Calculated properties

Nb2ScYO8 (No. 1) (-1.5% [010] uniaxial strain, lateral dimensions fixed) was studied in RPBE, where its calculated minimum direct band gap equals 2.986 eV. LuLaMgO4 (No. 107) was studied in HSE06@PBE, where its calculated minimum direct band gap equals 4.865 eV. Within r2SCAN meta-GGA, Y2GeSiO7 (No. 8) (+0.5% (010) biaxial strain) is found to have a calculated minimum direct band gap of 4.968 eV. Sc2Ge2Te5 (P-3m1) (-2.4% biaxial strain in the (0001) plane) was studied in HSE06 hybrid DFT, where its calculated minimum direct band gap equals 1.045 eV.